Simulation summary

compound; symmetry; system; experiment; method; remark; result
YAgO2; P63/mmc, #194; pressurized to 8 GPa; -; r²SCAN; -; volume per atom 15 Å³ per atom
CoAlGe; P4/nmm, #129; (110) in-plane biaxial strain of -1%; -; r2SCAN+rVV10; -; net spin moment 0.2 μ_B/atom
GdYIr3Ga; R3m; -; -; SevenNet-l3i5 (machine-learned potential); -; "maximum zone-centre phonon frequency ω_max of the modelled cell 229.0 cm⁻¹; E_mix (ref. Y2Ir3Ga and Gd2Ir3Ga, both R-3m) 0.721 meV atom⁻¹"
AlPGeS; P3m1, #156; in the unit cell of AlPSiS; -; HSE06+D3; without LO-TO splitting; top zone-centre optical mode 473 cm⁻¹
TaTi2Mo3Al2; C2, #5; -; -; GGA-PBEsol; doubtful; bulk resistivity at room temperature 157 micro-ohm cm
NbPtGa; F-43m, #216; -; -; vdW-DF3-opt1; without LO-TO splitting; top zone-centre optical mode 212 cm⁻¹
Cu3Au-type MnNi3; -; -1% [110] uniaxial strain; unstrained MnNi3 (Pm-3m): saturation moment per atom 1.015 μB (ordered, annealed 3 weeks at 470 C, extrapolated to infinite field and 0 K, specific magnetization); optB88-vdW; -; net spin moment 1.2 μ_B/atom
K2Li2TiTe4; C222, #21; -; -; SevenNet-0 (machine-learned potential); -; formation energy from the elements -1.0 eV atom⁻¹
KAuC2; P42/mmc; -1.2% biaxial strain in the (001) plane; -; r²SCAN; -; volume per atom 24 Å³ per atom
ZnHg2Te3; I212121, #24; -; -; Stillinger-Weber (force field); -; volume per atom 30 Å³ per atom
HfZrCo2Zn; C2, #5; -; -; HSE; -; volume per atom 15 Å³ per atom
InN; -; +3% strain along the [1-100] axis, no transverse cell relaxation; -; GFN1-xTB (tight binding); -; "strain energy per atom 5.584 meV atom⁻¹; σ_uniaxial (tensile > 0) 3.370 GPa"
TiPtAuLi; I-4m2, #119; -; -; GGA-PBEsol; -; theoretical band-gap energy 0.0 eV
SrCu2SiS3Se; P1; +1.6% biaxial strain in the (001) plane; -; r²SCAN; -; "cell parameter a 6.054 angstrom; unit-cell edge length b 6.089 angstrom; c 6.165 angstrom; density ρ 3.995 g/cm³; avg. NN distance r_NN 2.310 angstrom; min. Se–1NN distance 2.286 angstrom"
GeSi3; R-3m; -; -; r²SCAN; -; lowest optical phonon frequency at Γ (imaginary shown as negative) 72.54 cm⁻¹
Ru; -; -1.5% [11-20] uniaxial strain; -; GFN1-xTB (tight binding); without LO-TO splitting; top zone-centre optical mode 197 cm⁻¹